First-principles data

Q: What does PBE+D3(BJ) give for ordered Ge0.5Si0.5O2 [C2, No. 5] ([001] axis strained by -1.5%, remaining dimensions unchanged) (remark: doubtful)?
A: The orientationally averaged effective hole mass (harmonic average) is 3.914 m₀.